DFT results

Within rev-vdW-DF2, cyclo-CCH(O)CH2CHCHCH adsorbed on Ru(10-11) is found to have a shortest O-Ru distance (adsorbate O, surface Ru) of 2.07 angstrom, a shortest C-Ru distance (adsorbate C, surface Ru) of 2.09 angstrom, an O–C bond length in the adsorbate of 1.45 angstrom and a longest intra-adsorbate C-C bond length of 1.54 angstrom.